{"compound": "amorphous InGaZnO_x (In/Ga/Zn molar ratio 1/3/6)", "system": "In atom (neighbours O at 2.11, 2.16, 2.17, 2.17 and 2.30 Å; H at 1.82 Å; nearest metal Zn at 3.16 Å; 1.82 Å from the defect) at interstitial H (charge -1; as H on metal; nearest metals In at 1.8 Å, Zn at 1.9 Å, Zn at 2.5 Å, Zn at 3.0 Å and Zn at 3.0 Å)", "method": "r2SCAN", "remark": "such values missed their lab check, which had only other elements; a learned potential made the glass; usually not the lowest form at this charge", "¹¹⁵In NQCC (C_Q) [MHz]": -218, "EFG tensor asymmetry": 0.55}
{"compound": "In-Zn-O in the amorphous phase (In:Zn at. ratio 2:1)", "system": "In atom (bonded to 5 O; 2.94 Å from the defect) at interstitial H (charge -1; as H on metal; nearest metals Zn at 1.6 Å, Zn at 1.8 Å, Zn at 2.9 Å, In at 2.9 Å and In at 3.1 Å)", "method": "r2SCAN", "remark": "such values missed their lab check, which had only other elements; a learned potential made the glass; usually not the lowest form at this charge", "¹¹⁵In NQCC (C_Q) [MHz]": 135, "EFG tensor asymmetry": 0.77}
{"compound": "non-crystalline In2O3", "system": "In atom (bonded to 5 O; 3.64 Å from the defect) at interstitial H (charge -1; as a hydroxyl; nearest metals In at 2.5 Å, In at 2.6 Å, In at 2.7 Å, In at 2.8 Å and In at 2.9 Å)", "method": "LAK on r²SCAN geometries", "remark": "such values missed their lab check, which had only other elements; a learned potential made the glass; it may ionize in a larger cell; metals trap two of the electrons, and in HSE06 such forms are almost never as stable as charge +1; includes a lasting rearrangement of the glass; the sign means little, as η is near 1", "¹¹⁵In NQCC (C_Q) [MHz]": -188}
{"compound": "In-Zn-O in the amorphous phase (In:Zn at. ratio 1:1)", "system": "In atom (bonded to 6 O at 2.10 to 2.28 Å), non-defective cell, melt-quench realization 6", "method": "r2SCAN", "remark": "such values missed their lab check, which had only other elements; a learned potential made the glass", "¹¹⁵In NQCC (C_Q) [MHz]": 144, "EFG tensor asymmetry": 0.68}